The (001) facet of Ca₂CoIn₈ intermetallic in P4/mmm, #123 was studied in r²SCAN, where its surface energy per unit area equals 0.63 J/m^2.